First-principles data

At the vdW-DF-C09 level, a two-dimensional crystal of SrSbSe2Br shows an electronic density of states near the Fermi level (within about 0.2 eV) of 0.380 states/eV per atom.
According to PBEsol, In in P63/mmc has an electronic density of states near the Fermi level (within about 0.2 eV) of 0.413 states/eV per atom.
According to PBE, MnRhAsBi in P3m1 has an electronic density of states near the Fermi level (within about 0.2 eV) of 0.576 states/eV per atom, an average vF of 4.415 10⁵ m/s, a degree of spin polarisation around EF of 7.95 % and a largest single-site spin moment (m_max) of 3.688 μ_B.
According to PBEsol, Mn3B in Cmcm (on the lattice of Re3B) has an electronic density of states near the Fermi level (within about 0.2 eV) of 0.990 states/eV per atom, a degree of spin polarisation around EF of -3.50 % and a largest single-site spin moment (m_max) of 3.039 μ_B.
At the optB88-vdW level, PtCu3 in P-6m2 shows an electronic density of states near the Fermi level (within about 0.2 eV) of 0.338 states/eV per atom and an average vF of 8.646 10⁵ m/s.
At the PBE level, AuAlTe2 in P3m1 (-1.2% biaxial strain in the (0001) plane) shows an electronic density of states near the Fermi level (within about 0.2 eV) of 0.281 states/eV per atom and an average vF of 3.186 10⁵ m/s.
At the PBEsol level, ZnCo2Ge in Fm-3m (remark: doubtful) shows an electronic density of states near the Fermi level (within about 0.2 eV) of 0.648 states/eV per atom and a degree of spin polarisation around EF of 21.08 %.
At the PBEsol level, CuCdS2 in C2/m shows an electronic density of states near the Fermi level (within about 0.2 eV) of 0.336 states/eV per atom and an average vF of 5.386 10⁵ m/s.
At the PBEsol level, Zr2AsN2 in I4/mmm (at 2 GPa) shows an electronic density of states near the Fermi level (within about 0.2 eV) of 0.325 states/eV per atom.
According to rSCAN, Ge3Sn in P-4m2 (+1% biaxial strain in the (100) plane) has an electronic density of states near the Fermi level (within about 0.2 eV) of 0.035 states/eV per atom, a ΔE vs. the undeformed cell of 2.158 meV/atom and a mean biaxial stress (tension positive) of 1.333 GPa.
At the PBE level, Rh in Fm-3m shows an electronic density of states near the Fermi level (within about 0.2 eV) of 1.265 states/eV per atom, an average vF of 6.235 10⁵ m/s, a G_VRH of 150.0 GPa, a Young's modulus (Voigt–Reuss–Hill average) of 375.4 GPa, a C11 of 401.3 GPa and a C12 of 176.8 GPa. In the lab, it shows a shear modulus of 150 GPa (fcc, 293 K), a Young's modulus of 373 GPa (fcc), a C11 of 413 GPa (fcc, 300 K) and a C12 of 194 GPa (single crystal).
According to PBE, TiTaW in Imma (-2.4% uniaxial strain along [001]) has an electronic density of states near the Fermi level (within about 0.2 eV) of 0.924 states/eV per atom.
According to PBE, GeSi4C4Sn in Imm2 has an electronic density of states near the Fermi level (within about 0.2 eV) of 0.140 states/eV per atom.
At the revPBE level, ScIn3B3 in R3m (+3% biaxial strain in the (0001) plane) shows an electronic density of states near the Fermi level (within about 0.2 eV) of 0.384 states/eV per atom.
At the PBE level, Pt4Co2Ge3 in Amm2 (-1% biaxial strain in the (001) plane) shows an electronic density of states near the Fermi level (within about 0.2 eV) of 0.659 states/eV per atom, a degree of spin polarisation around EF of -41.99 %, a largest single-site spin moment (m_max) of 0.768 μ_B, a ΔE vs. the undeformed cell of 1.412 meV/atom and a mean biaxial stress (tension positive) of -1.437 GPa.
According to PBE, Ti2TaNbN4 in P2/m (at 4 GPa) has an electronic density of states near the Fermi level (within about 0.2 eV) of 0.433 states/eV per atom.